{"formula": "periclase (magnesium monoxide)", "case": "substitutional B on the Mg site (B_Mg), charge state -1, off-center B, free-carrier scattering neglected, defect concentration 1×10²⁰ cm⁻³", "xc": "PBEsol (partly with r2SCAN force constants) + T-matrix and Boltzmann transport", "remark": "the same calculation in r2SCAN missed its lab check on dopants that give free carriers; the defect's scattering is probably a little low", "decrease in the lattice contribution to the thermal conductivity at 300 K [%]": 33, "1/κ_defective − 1/κ_pristine at 300 K [m K/kW]": 8.9}